crystal; system; method; remark; ⁶⁷Zn NMR quadrupolar coupling parameter C_Q [MHz]
amorphous In-Ga-Zn oxide (In:Ga:Zn = 4:2:3); "Zn atom (bonded to 5 O; to 4 O without the defect; 3.55 Å from the defect) at an O vacancy (charge +2; the missing O was bonded to 2 In, 1 Ga and 1 Zn; nearest metals Zn at 1.8 Å, Ga at 2.5 Å, In at 2.6 Å, In at 2.7 Å and Zn at 3.5 Å)"; HSE06 on r2SCAN geometries; "such values missed their lab check; a learned potential made the glass; the structure isn't a minimum in HSE06; the sign means little, as η is near 1"; -18.6